According to Boltzmann equation in r2SCAN, Pb4TiSn2TeO13 (P2_1) (temperature: 300) has a BTE-calculated mean phonon thermal conductivity κph at 300 K using the r²SCAN functional of 0.88 W/(m·K), a lowest directional κL at 300 K (r2SCAN, phonon BTE) of 0.78 W/(m·K), a κL anisotropy (max/min) at 300 K from the r²SCAN phonon BTE of 1.24, a r2SCAN Boltzmann-equation mean phonon linewidth relative to frequency at 300 K of 7.34 % and a proportion of κL due to wave-like phonon tunnelling at 300 K (Boltzmann equation, r2SCAN) of 69.33 %.
At the Boltzmann equation in r2SCAN level, Pd2TiO6 (P21/m) (temperature: 300) shows a BTE-calculated mean phonon thermal conductivity κph at 300 K using the r²SCAN functional of 22.64 W/(m·K), a lattice thermal conductivity along the least conductive direction at 300 K (r2SCAN) of 6.82 W/(m·K), a maximum-to-minimum directional phonon thermal conductivity ratio at 300 K from the r²SCAN functional of 6.6, a mean fractional phonon linewidth ⟨Γ/ω⟩ at T = 300 K from r²SCAN of 1.5 % and a proportion of κL due to wave-like phonon tunnelling at 300 K (Boltzmann equation, r2SCAN) of 2.04 %.
At the Boltzmann equation in r2SCAN level, Cs2BeSnTe4 (C2/c) (temperature: 300) shows a BTE-calculated mean phonon thermal conductivity κph at 300 K using the r²SCAN functional of 0.32 W/(m·K), a lowest directional κL at 300 K (r2SCAN, phonon BTE) of 0.21 W/(m·K), a κL anisotropy (max/min) at 300 K from the r²SCAN phonon BTE of 1.89, a r2SCAN Boltzmann-equation mean phonon linewidth relative to frequency at 300 K of 4.29 % and a proportion of κL due to wave-like phonon tunnelling at 300 K (Boltzmann equation, r2SCAN) of 31.08 %.
According to Boltzmann equation in r2SCAN+rVV10, LaY3Rh3PtSbTe3 (R3m) (temperature: 300) has a BTE-calculated mean phonon thermal conductivity κph at 300 K using the r²SCAN functional of 1.83 W/(m·K), a lowest directional κL at 300 K (r2SCAN, phonon BTE) of 1.80 W/(m·K), a κL anisotropy (max/min) at 300 K from the r²SCAN phonon BTE of 1.05, a r2SCAN Boltzmann-equation mean phonon linewidth relative to frequency at 300 K of 1.50 % and a proportion of κL due to wave-like phonon tunnelling at 300 K (Boltzmann equation, r2SCAN) of 8.19 %.